formula & symmetry & system & functional & result \\
\hline
Ag1 Mo3 S3 & P63/m, No. 176 & - & GFN1-xTB (tight binding) & average volume per atom 18 Å^3/atom \\
GaAlSb2 & P3m1 & +1.5% uniaxial strain along [1-100] & GW (G₀W₀@PBE) & theoretical direct band gap 0.691 eV \\
Al2 Cu1 Pt1 & P-3m1, No. 164 & - & AM05 & average volume per atom 16 Å^3/atom \\
lead nickel tungstate & Fm-3m, No. 225 & [001] axis strained uniaxially by -2% & r²SCAN & hole conductivity effective mass (directional harmonic mean) 0.696 m_e; maximum atom-resolved spin moment 1.697 Bohr magnetons; energy difference ΔE with respect to the unstrained lattice 2.856 meV atom⁻¹; longitudinal stress in uniaxial tension (+) or compression (−) -3.606 GPa \\
Ag1 Ge1 N4 Sc2 & P-6m2, No. 187 & [0001]–[11-20] shear strain: +1.5% & GGA-PBEsol & mean nearest-neighbour distance 2.032 Å; minimum distance from Ag to its nearest neighbors 2.073 Å; longest Ag–neighbour distance in the first coordination sphere 2.074 Å \\
Cd3 S2 Se1 & C2, No. 5 & - & GW (G₀W₀@PBE) & theoretical direct band gap 1.268 eV \\
Co7 Ge6 Ti4 & Im-3m, No. 229 & at 4.5 GPa & r²SCAN & electronic density of states near the Fermi level (within about 0.4 eV) 0.519 states/eV per atom \\
NbWO5 & I4mm & - & GGA-PBEsol & lattice parameter along the a axis 5.226 Å; c-axis lattice parameter 9.305 Å; D_calc 4.663 g cm⁻³; mean nearest-neighbour distance 1.866 Å \\